Computed values

Crystal	System	Method	Remark	E − Ewz [meV per formula unit]
rocksalt-structured Al0.67Sc0.33N with substitutional Ge (6.25% of cation sites) and charge-compensating cation vacancies (2.08% of cation sites)	stress-free, one quasi-random Al28Sc16Ge3N48 cell	r2SCAN+rVV10	this method missed its lab check	119.0
layered hexagonal AlN (layers constrained to be planar) with 16.7% of the cations replaced by In atoms that fill adjacent basal planes one after another	stress-free, Al40In8N48 cell	DFT (LDA)	not checked against measurements	292.7
ZB Ga0.75Sc0.25N containing 4.17% gadolinium (cation basis)	stress-free, one quasi-random Ga34Sc12Gd2N48 cell	r2SCAN+rVV10	not checked against measurements	64.3
halite-type Al0.83Sc0.17N with gallium replacing 50% of the host cations	stress-free, one quasi-random Ga24Al16Sc8N48 cell	DFT (LDA)	the same calculation in r2SCAN+rVV10 missed its lab check	406.4
zinc blende AlN with Gd on 8.33% of the cation sites	stress-free, one quasi-random Al44Gd4N48 cell	r2SCAN+rVV10	not checked against measurements	55.9
ZB AlN containing 4.17% boron (cation basis)	stress-free, one quasi-random Al46B2N48 cell	DFT (r2SCAN)	not checked against measurements	46.6
ZB GaN containing 45.8% scandium (cation basis)	stress-free, one quasi-random Ga26Sc22N48 cell	HSE06 on r2SCAN+rVV10 geometries	not checked against measurements	85.0
ZB ZnO containing 4.17% calcium (cation basis)	stress-free, one quasi-random Zn46Ca2O48 cell	HSE06 on r2SCAN+rVV10 geometries	not checked against measurements	25.3
layered hexagonal Ga0.75Sc0.25N alloyed with Y (8.33% of the cation sublattice), flat layers imposed	stress-free, one quasi-random Ga32Sc12Y4N48 cell	DFT (r2SCAN)	not checked against measurements	229.4
ZB Ga0.75Sc0.25N containing 33.3% aluminum (cation basis)	stress-free, one quasi-random Ga20Al16Sc12N48 cell	DFT (r2SCAN)	not checked against measurements	64.2
zinc blende GaN with Sr on 8.33% of the cation sites and Sn on 8.33% of the cation sites	stress-free, one quasi-random Ga40Sr4Sn4N48 cell	DFT (r2SCAN)	not checked against measurements	16.5
ZB Al0.67Sc0.33N containing 8.33% gallium (cation basis)	stress-free, one quasi-random Al28Sc16Ga4N48 cell	DFT (PBEsol)	not checked against measurements	91.1
zinc blende AlN co-doped with 8.33% Zn and 8.33% Zr on the cation sites	stress-free, one quasi-random Al40Zn4Zr4N48 cell	DFT (r2SCAN)	not checked against measurements	39.6
ZB AlN containing 50% scandium (cation basis)	stress-free, one quasi-random Al24Sc24N48 cell	DFT (LDA)	not checked against measurements	44.4
ZB AlN containing 16.7% boron (cation basis)	stress-free, one quasi-random Al40B8N48 cell	DFT (PBEsol)	not checked against measurements	22.3
layered hexagonal phase of GaN containing calcium at 12.5% and titanium at 12.5% of the cation sites, constrained to stay flat	stress-free, one quasi-random Ga36Ca6Ti6N48 cell	DFT (LDA)	not checked against measurements	281.3